Calculated properties

hexagonal Fe₃Sn, +1.8% shear, axes [112̄0] and [0001] / DFT (r2SCAN) (remark: doubtful: two programs disagree under PBEsol) / distance from iron to the closest atom in its first coordination shell 2.476 Å
SrNiGaGe2 in I4mm, on the lattice of SrNiSnGe2 / hybrid DFT (HSE06) / calculated band gap Eg 0.00 eV
BaCa₂IrLa in P4/mmm, tetragonal, same cell size and shape as BaCa₂LaNi / r²SCAN+rVV10 / mean density of states in a window of roughly ±0.2 eV centred on EF 0.779 states/eV per atom
Ca₂CuZn in R3m, rhombohedral / r²SCAN+D3(BJ) / bulk modulus K 31 GPa
P₃S₂TeY₆ in C2/m, monoclinic, +1.12% shear, axes [100] and [010] / DFT (r2SCAN) / lowest optical-branch frequency at the BZ center (negative for an imaginary mode) 98.37 1/cm
BrCsF₂ in Pnnm, orthorhombic / DFT (PBEsol) / S-wave velocity of the polycrystalline material 0.973 km/s / Debye temperature ΘD from the average sound velocity 108.3 K
Rb₂S₄ScY in P2/m, monoclinic / r²SCANh / calculated band gap Eg 2.97 eV
HfS₁₀Sn₄ in C2/m, monoclinic / hybrid DFT (HSE06) / calculated band gap Eg 1.75 eV